Calculated properties

Calculations on OsUNaO6 (P2_1) with r2SCAN yield a calculated E_g^dir of 0.62 eV. Calculations on Os4EuB4 (P4_2/n) with r2SCAN yield a calculated E_gap of 0.00 eV. Calculations on Na2Mg(SO3)2·2H2O (P-1) with HSE06+D3 yield a net magnetization of 0.00 Bohr magnetons per atom. With rev-vdW-DF2, we obtain for NO3Cl (P2_1) a net magnetization of 0.00 Bohr magnetons per atom. Calculations on rock-salt BaS (Fm-3m) with diffusion Monte Carlo on cohesion (with LDA's fixed nodes) yield an E_coh (DMC) of 4.83 eV/atom. Experiment gives BaS (Fm-3m) a cohesive energy of 217.6 kcal/mol (experimental atomization energy per formula unit). With r2SCAN, we obtain for TaLa3O4N2 (Pc) a net magnetization of 0.00 Bohr magnetons per atom. Calculations on H4P3O2Cl7 (P1) with r2SCAN+D4 yield a volume of 22.6 A^3/atom. Calculations on WGdO4Cl (C2/m) with r2SCAN (remark: the magnetic order is undecided) yield a net magnetization of 0.00 Bohr magnetons per atom. Calculations on Fe3MnLi3O8 (R-3m) with r2SCAN+U yield a highest magnetic moment on any atom of 3.99 μB, a volume magnetization μ_0M of 0.00 T and an energy gain of the FM state over the most stable alternative spin configuration of -23 meV per magnetic atom. Calculations on ScCdCsSe2S (Cmcm) with r2SCAN+rVV10 yield a volume of 27.9 A^3/atom. Calculations on Rb2V2OS2 (I4/mmm) with r2SCAN+rVV10 yield a net magnetization of 0.00 Bohr magnetons per atom. Calculations on SnCaSr2S4 (P2/m) with r2SCAN+rVV10 yield a volume of 25.6 A^3/atom. With r2SCAN, we obtain for InZnSr (P6_3/mmc) a modulus of rigidity of 25 GPa and an E-modulus of 61 GPa. With r2SCAN, we obtain for LiAlSiS4 (I-4) a net magnetization of 0.00 Bohr magnetons per atom. With r2SCAN, we obtain for NiFeSe4 (P21/c) a highest magnetic moment on any atom of 1.16 μB, a volume magnetization μ_0M of 0.00 T and an energy gain of the FM state over the most stable alternative spin configuration of -79 meV per magnetic atom. Calculations on Ca2CrVO6 (P21) with r2SCAN+U yield a formation enthalpy of -2.86 eV/atom. Calculations on KNaV2N4 (Pmma) with r2SCAN+rVV10 yield a net magnetization of 0.00 Bohr magnetons per atom. Calculations on Dy5S7 (C2/m) with r2SCAN yield a formation enthalpy of -2.40 eV/atom. With r2SCAN, we obtain for Na7Fe2S6 (C2/m) a ρ of 2.37 g/cm³, an energy above the convex hull of competing phases of 6 meV per atom and a cohesive energy E_c of 3.43 eV/atom. With rev-vdW-DF2, we obtain for Sn2Sb2Te5 (P3m1) a net magnetization of 0.00 Bohr magnetons per atom. With r2SCAN, we obtain for Na(BH4)2 (Fm-3m) a ρ of 0.99 g/cm³, an energy above the convex hull of competing phases of 333 meV per atom, a cohesive energy E_c of 2.84 eV/atom and an electronic density of states at the Fermi level N(E_F) of 0.15 per eV per atom. With PBEsol, we obtain for LiSmS2 (R-3m) a volume of 20.6 A^3/atom. Calculations on IrFeSi (Pnma) with r2SCAN yield a highest magnetic moment on any atom of 3.03 μB, a volume magnetization μ_0M of 0.86 T and a modulus of the electron spin polarization P(E_F) of 24 %. Calculations on CuRbCl2 (Pa-3) with r2SCAN yield a net magnetization of 0.00 Bohr magnetons per atom. Calculations on Tl6HgO4 (P-3m1) with HSE06 yield a calculated E_gap of 1.32 eV. Calculations on HgK2Br4 (Pbam) with r2SCAN+rVV10 yield a net magnetization of 0.00 Bohr magnetons per atom. With r2SCAN+rVV10, we obtain for Bi3YbSrLi5 (I4mm) a ρ of 6.45 g/cm³ and a cohesive energy E_c of 2.79 eV/atom. With r2SCAN, we obtain for Li2BaMgP2O8 (P-3) a formation enthalpy of -2.85 eV/atom. Calculations on CuLaGe (P6_3/mmc) with r2SCAN yield a net magnetization of 0.00 Bohr magnetons per atom. With r2SCAN, we obtain for CsCl-type AuTm a formation enthalpy of -0.97 eV/atom. Calculations on A15 IrV3 with r2SCAN yield a formation enthalpy of -0.56 eV/atom. With r2SCAN, we obtain for Ta5NbMn6C2 (I41md) a formation enthalpy of -0.31 eV/atom.